Calculated properties

TaMn3Ni12 [P4/mmm]; r2SCAN meta-GGA; average volume per atom: 11.4 Å^3/atom
AgOCN [P21/m]; r2SCAN+rVV10; net magnetization: 0.00 μ_B/atom
Tl2ZrS3 (20-1) surface [P2_1/m]; r2SCAN+rVV10; γ_surf: 0.30 J/m^2
CdAlSbS [R3m], (11-20) surface; the study of adsorption in HSE06+D4 (starting from r2SCAN's structures); ΔE_ads of H (HSE06-D4): 0.47 eV
Ba6NpO8 [Fm-3m]; HSE06 hybrid DFT; computed min. direct gap: 2.54 eV
NiRh2 [I4/mmm]; r2SCAN meta-GGA (remark: the magnetic order is undecided); maximum local magnetic moment: 1.02 μB; magnetic polarization J: 0.76 T; abs(P(EF)): 1 %; FM stabilisation energy against the most favourable competing order: 2 meV per magnetic atom
RbBiSiS4 [P21/c], (10-2) surface; r2SCAN meta-GGA; γ_surf: 0.17 J/m^2
Fe7Co24As [Pm-3m]; r2SCAN meta-GGA; maximum local magnetic moment: 2.92 μB; magnetic polarization J: 2.03 T; abs(P(EF)): 58 %; FM stabilisation energy against the most favourable competing order: 144 meV per magnetic atom
Sc4AgS2 [Cmcm]; HSE06 hybrid DFT; computed Eg: 0.00 eV
CsNa6Au2 [P4/mmm]; r2SCAN+rVV10; net magnetization: 0.00 μ_B/atom
HfNi4As2 [P4_2/mnm]; r2SCAN meta-GGA; net magnetization: 0.00 μ_B/atom
hexagonal MnPtGa; r2SCAN meta-GGA; shear elastic modulus: 49 GPa; Young modulus: 132 GPa
TbPdSn [Pnma]; r2SCAN meta-GGA; E_f: -0.99 eV atom⁻¹
Nd4CuTe3 [Pm-3m]; r2SCAN meta-GGA (remark: 4f moments left out; the magnetic order is undecided); maximum local magnetic moment: 0.14 μB; magnetic polarization J: 0.05 T; abs(P(EF)): 38 %; FM stabilisation energy against the most favourable competing order: 3 meV per magnetic atom
dmitryivanovite (monocalcium aluminate), (100)-oriented surface; the study of adsorption in HSE06+D4 (starting from r2SCAN's structures); ΔE_ads of F (HSE06-D4): -0.562 eV
ZrTi2O6 [C2/m]; HSE06 hybrid DFT; computed Eg: 4.61 eV
La2Pd6B [Fm-3m]; r2SCAN meta-GGA; average volume per atom: 17.4 Å^3/atom
Gd2HfB4 [C2/m]; r2SCAN meta-GGA; net magnetization: 0.00 μ_B/atom
Ca3Bi4 [Cmcm]; r2SCAN+rVV10; bulk modulus K: 40 GPa
Pt5Cu4 [I4/mmm]; r2SCAN meta-GGA; E_f: -0.12 eV atom⁻¹
RbNb3O6(TeO3)2 [Pbcm]; r2SCAN meta-GGA; bulk modulus K: 70 GPa
Sn3S4 [C2/m], neutral vacancy on the tin sublattice (VSn); r2SCAN+rVV10; change in net magnetic moment per vacancy: 0.00 μB
Ca5Ru19P12 [P-62m]; r2SCAN meta-GGA (remark: the magnetic order is undecided); maximum local magnetic moment: 0.25 μB; magnetic polarization J: 0.01 T; abs(P(EF)): 4 %; FM stabilisation energy against the most favourable competing order: -1 meV per magnetic atom
HgSn2As2 (01-12) surface [R-3m]; r2SCAN+rVV10; work function: 4.55 eV